Simulation summary

Task: estimate the PET-MAD-S 1.6 (machine-learned potential) result for WSO6 (P4212).
Answer: lowest Γ-point phonon frequency excluding acoustic modes (imaginary reported as negative) -581.6 cm-1

Task: estimate the PET-MAD-S 1.6 (machine-learned potential) result for platinum palladium silicide (PtPdSi) (#216) (uniaxial strain ∥ [001]: -3%).
Answer: lowest Γ-point phonon frequency excluding acoustic modes (imaginary reported as negative) 162.5 cm-1

Q: What does PET-OMat-S+D3(BJ) (machine-learned potential) give for scandium aluminum nitride (Sc$_2$AlN$_3$) (#139) (biaxially strained by +1.2% in the (110) plane)?
A: The lowest Γ-point phonon frequency excluding acoustic modes (imaginary reported as negative) is -52.87 cm-1.

Q: What does rigid-ion Morse (force field) give for rutile SnO$_2$ ([100], [001] shear strain component = +1.2%)?
A: The lowest Γ-point phonon frequency excluding acoustic modes (imaginary reported as negative) is 171.2 cm-1.

Q: What does PBE give for Ba2TiTaO6 (P4/mmm) (+3.38% shear strain between [100] and [001])?
A: The lowest Γ-point phonon frequency excluding acoustic modes (imaginary reported as negative) is 93.45 cm-1.

Task: estimate the LDA+U result for MnSnO4 (Cmmm).
Answer: lowest Γ-point phonon frequency excluding acoustic modes (imaginary reported as negative) -45.57 cm-1

In the lab, unstrained MgO (Fm-3m) shows an electronic permittivity of 3 (square of refractive index) and a refractive index of 1.74 (mean index).
Task: estimate the PBE result for MgO (Fm-3m) (+1.5% uniaxial strain along [110]).
Answer: lowest Γ-point phonon frequency excluding acoustic modes (imaginary reported as negative) 349.4 cm-1, ε$_∞$ (isotropic average) 3.177 and n$_∞$ (orientational average) 1.782

Task: estimate the PET-OMat-S (machine-learned potential) result for a sheet of GeSe (+2.25% biaxial strain in its plane) (remark: doubtful: it relaxed to a cell whose proportions differ from the given one's by over 8%).
Answer: lowest Γ-point phonon frequency excluding acoustic modes (imaginary reported as negative) 22.23 cm-1

Task: estimate the MACE-MPA-0 (machine-learned potential) result for Ti2CO2 (I-4m2).
Answer: lowest Γ-point phonon frequency excluding acoustic modes (imaginary reported as negative) 142.8 cm-1

Q: What does GFN1-xTB (tight binding) give for SiGe (#164) ((0001)-plane biaxial strain: +2.4%, cell clamped out of plane)?
A: The lowest Γ-point phonon frequency excluding acoustic modes (imaginary reported as negative) is 50.54 cm-1.

Task: estimate the PBE result for CdZn3O4 (Amm2).
Answer: lowest Γ-point phonon frequency excluding acoustic modes (imaginary reported as negative) 59.67 cm-1

Q: What does SevenNet-0 (machine-learned potential) give for Pb2SnTiO6 (Pmm2)?
A: The lowest Γ-point phonon frequency excluding acoustic modes (imaginary reported as negative) is -27.22 cm-1.